| compound | symmetry | system | method | remark | result |
|---|---|---|---|---|---|
| K3Ta2NbO9 | P4/mmm | -1% biaxial strain in the (110) plane | AM05 | - | calculated Eg 1.6 eV |
| hcp Sn | No. 194 | - | r²SCAN | doubtful | average electron speed at the Fermi level 12.89 10⁵ m/s |